Computed values

crystal & system & theory & remark & result \\
\hline
CH₃CH* dissociation to CH₂CH* + H* over Si-terminated TiSi(210) (lattice constants b < c < a) & - & optB88-vdW//rev-vdW-DF2 & not checked against measurements & reaction energy with each species adsorbed separately 0.40 eV \\
surface reaction AlCl₂(ads) + CuCl(ads) → AlCl₃(ads) + Cu(ads) on Al-terminated θ-CuAl₂(001) & - & rev-vdW-DF2 & this method puts whole depositions too far uphill; the surface itself rearranges & reaction energy with each species adsorbed separately -0.06 eV \\
amorphous MoO₃, OH coverage 4.1 nm⁻² (native MoOx model) & reaction Ru(dmbd)(CO)3 → Ru(dmbd)(CO)2* + CO (Ru(dmbd)(CO)3 = tricarbonyl(2,3-dimethylbutadiene)ruthenium), lateral cell area: 1.46 nm² & r²SCAN+rVV10 & not checked against measurements; one patch of a glass that a learned potential made & adsorbed-product state energy with respect to the isolated reactants -0.10 eV; energy of the separated products relative to the separated reactants 0.12 eV; product desorption energy 0.21 eV \\
the reaction MoO2(NH2)Cl2* → MoO2Cl2* + NH2* on Mo/N-terminated β-Mo2N(001) & - & optB88-vdW//rev-vdW-DF2 & this method puts whole depositions too far uphill & reaction energy with each species adsorbed separately -0.70 eV \\
SiClCH₃(ads) → CH₃(ads) + SiCl(ads) on mixed-terminated (Co/Si) CoSi(100) & - & optB88-vdW//rev-vdW-DF2 & not checked against measurements & reaction energy with each species adsorbed separately 0.31 eV \\
Si(100)-(2×1), with one OH and one H on each dimer, and every OH on the same side of the row & reaction OH* + BuSH → SBu* + H2O (BuSH = butanethiol), 1.18 nm² cell & rev-vdW-DF2//r²SCAN+rVV10 & not checked against measurements & adsorbed-product state energy with respect to the isolated reactants -0.62 eV; energy of the separated products relative to the separated reactants -0.14 eV; overall energy change from isolated reactants to isolated products (with annealing of the surface) -0.25 eV; product desorption energy 0.48 eV \\
Ge(001)-(2×1):H surface, apart from the reacting sites & reaction CH3* + H* → CH4(g) (recombinative desorption) at the two atoms of one dimer (Ge-CH3 and Ge-H), 2.56 nm² slab cell & RPBE//r²SCAN+rVV10 & not checked against measurements & ΔE to the non-interacting products (reaction energy) 0.37 eV; surface reaction energy excluding product desorption 0.45 eV; E_des of the gaseous product -0.08 eV \\
cyclo[C(CH₂CH₂)CH(O)CHCHCHCH]* + O* → cyclo[C(CH₂CH)CH(O)CHCHCHCH]* + OH* on Ru(101̄1) & - & RPBE//rev-vdW-DF2 & not checked against measurements & reaction energy with each species adsorbed separately 0.32 eV \\
the reaction CH3N* → CH3* + N* on Al/Co-terminated CoAl(110) & - & optB88-vdW//rev-vdW-DF2 & not checked against measurements & reaction energy with each species adsorbed separately 0.06 eV \\
β-Si₃N₄(0001) with 6.0 OH/nm² and 6.0 NH/nm² & reaction RuCpEt(CO)2 → Ru(C5H5)Et(CO)* + CO (RuCpEt(CO)2 = dicarbonyl(cyclopentadienyl)(ethyl)ruthenium), lateral cell area: 1.50 nm² & optB88-vdW//r²SCAN+rVV10 & not checked against measurements; the slab has a lower form & adsorbed-product state energy with respect to the isolated reactants 0.89 eV; energy of the separated products relative to the separated reactants 1.00 eV; product desorption energy 0.11 eV \\
surface reaction W(C₂H₄)Cl₄_ads → WCl₄_ads + C₂H₄_ads over W(110) & - & rev-vdW-DF2 & this method puts whole depositions too far uphill & reaction energy with each species adsorbed separately -0.44 eV \\
H-covered Ge(001)-2×1, with its top layer of Si & reaction H* + H* → H2(g) (recombinative desorption) with one atom from each of two neighbouring top atoms that aren't dimerised (SiH-H and SiH-H), 2.56 nm² slab cell & r²SCAN+rVV10 & not checked against measurements & ΔE to the non-interacting products (reaction energy) 0.25 eV; surface reaction energy excluding product desorption 0.25 eV; E_des of the gaseous product 0.01 eV \\
loss of one H atom from adsorbed CHC to the Ni(111) surface, leaving C2* and H* & - & optB88-vdW//rev-vdW-DF2 & not checked against measurements & reaction energy with each species adsorbed separately 0.53 eV \\
bimolecular surface reaction of Al(CH₃)₃F and MoF₅ adsorbates to Al(CH₃)₂F and Mo(CH₃)F₅ adsorbates on the (321) face of molybdenum & - & RPBE//rev-vdW-DF2 & this method puts whole depositions too far uphill; a bond is so stretched that an adsorbate may be little more than its pieces & reaction energy with each species adsorbed separately 0.58 eV \\
uncovered GaN (101̄0) crystal face & etch step (*N)2(*NCl)GaCl → the surface without it + GaCl(g) (GaCl leaving; once the site has reacted with 1 Cl2), periodic slab with a lateral area of 0.99 nm² & r²SCAN+rVV10 & not checked against measurements; it's only for a move to another site; the product is barely a minimum & reaction energy (to the adsorbed products, before desorption) 3.38 eV \\
BO* → B* + O* on Si-terminated TiSi₂(111) in the C54 structure & - & optB88-vdW//rev-vdW-DF2 & not checked against measurements; the surface itself rearranges & reaction energy with each species adsorbed separately -0.36 eV \\